Computed values

Calculations on hexagonal LaC₉ [P6/mmm] with DFT (r2SCAN) yield an E_form of -0.06 eV atom⁻¹.
With r2SCAN+rVV10, we obtain for BiCdO2I [Cc] an E_form of -1.18 eV atom⁻¹.
Calculations on ThCr2Si2-type BaRu₂As₂ with DFT (PBE) yield an E_form of -0.69 eV atom⁻¹.
With DFT (PBE), we obtain for orthorhombic CsU₂Te₆ [Immm] an E_form of -0.72 eV atom⁻¹.
With DFT (PBE), we obtain for YBO3 [R-3c] an E_form of -3.10 eV atom⁻¹.
With DFT (r2SCAN), we obtain for monoclinic NaLaMgSb₂ [P2₁/m] an E_form of -0.96 eV atom⁻¹.
With DFT (r2SCAN), we obtain for cubic CuCl [Pa3̄] an E_form of -0.53 eV atom⁻¹. In the lab, CuCl (nantokite, F-43m) shows a formation enthalpy of -137.2 kJ/mol, or -0.711 eV/atom (298 K).
With r2SCAN+rVV10, we obtain for hexagonal TaRhSn [P6₃/mmc] an E_form of -0.32 eV atom⁻¹.
With DFT (r2SCAN), we obtain for hexagonal LaPd₃B₂ [P6/mmm] an E_form of -0.37 eV atom⁻¹.
With r2SCAN+rVV10, we obtain for delafossite CuGaO₂ [R3̄m] an E_form of -1.55 eV atom⁻¹.
With hybrid DFT (HSE06), we obtain for monoclinic YSbO₄ [P2/c] an E_form of -2.44 eV atom⁻¹.
Calculations on Pd2AuHg [Fm-3m] with DFT (PBE) yield an E_form of -0.17 eV atom⁻¹.